Calculated properties

Al2ZnNiSr (I4mm, no. 107) by r²SCAN (remark: without LO-TO splitting) => maximum zone-center phonon frequency (no LO-TO splitting) 289 cm⁻¹
MnBa2TeO6 (Fm-3m, no. 225) by vdW-DF2 (remark: not the ground state; without LO-TO splitting) => maximum zone-center phonon frequency (no LO-TO splitting) 431 cm⁻¹